Simulation summary

[TeO(C$_2$H$_4$NO$_2$)(OH)$_4$]⁻(aq), octahedral, singlet, ligand bound by 1 amine N; ligand, in any protonation state: glycinate / B3LYP-D4/C-PCM with 12 explicit outer waters / average distance from tellurium to the coordinated amino nitrogen 2.223 angstrom / average Te–O(oxo) bond length 1.889 angstrom / average Te–OH bond length 1.972 angstrom / number of hydrogen bonds donated to outer-sphere water molecules 4 / total number of HBs accepted from the outer solvating waters 8